harmonic transition-state theory on r2SCAN+rVV10//rev-vdW-DF2 predicts that CH₃CCHCCH₃* → CH₃CCHCCH₂* + H* on the Al-terminated θ-CuAl₂(001) surface (remark: the same calculation in rev-vdW-DF2 missed its lab check on barriers) has a log10 of the rate constant of the forward reaction in s⁻¹ at 200 °C of 2.4, a log10 of the rate constant of the forward reaction in s⁻¹ at 300 °C of 4.2, a log10 of the rate constant of the forward reaction in s⁻¹ at 400 °C of 5.5 and a log10 of the reverse rate constant in s⁻¹ at 300 °C, per site at unit coverages of 4.5.
harmonic transition-state theory on rev-vdW-DF2 predicts that the step in which adsorbed CHCHCCCH₂CHC and adsorbed O react to give adsorbed CCHCH₂CCCHC and adsorbed OH on Ir(111) (remark: this method missed its lab check on barriers; a much lower path may exist) has a log10 of the forward rate constant in s⁻¹ at 200 °C, per site at unit coverages of -3.7, a log10 of the forward rate constant in s⁻¹ at 300 °C, per site at unit coverages of -0.7, a log10 of the forward rate constant in s⁻¹ at 400 °C, per site at unit coverages of 1.4 and a log10 of the reverse rate constant in s⁻¹ at 300 °C, per site at unit coverages of 3.4.